Computed values

SevenNet-0 (machine-learned potential) run on AgIn5S8 [F-43m], +2% biaxial strain in the (001) plane finished: mean atomic volume = 23.9 Å³ per atom
DFT-PBE run on Ho4CoGa12 [Im-3m] finished: mean atomic volume = 18.4 Å³ per atom
DFT-r2SCAN run on NbVN2 [P-6] finished: mean atomic volume = 9.7 Å³ per atom
DFT-PBE run on Co2VSi [Fm-3m] finished: mean atomic volume = 11.4 Å³ per atom
DFT-r2SCAN run on Ti3VO8 [Cm] finished: mean atomic volume = 11.8 Å³ per atom
TPSS run on Ca2ZrTiO6 [Fm-3m] finished: mean atomic volume = 12.8 Å³ per atom
DFT-PBEsol run on ScBa2Cu3O7 [Pmmm], at 4 GPa finished: mean atomic volume = 12.1 Å³ per atom
PET-OMat-S (machine-learned potential) run on La4Se3 [R-3m] finished: mean atomic volume = 31.2 Å³ per atom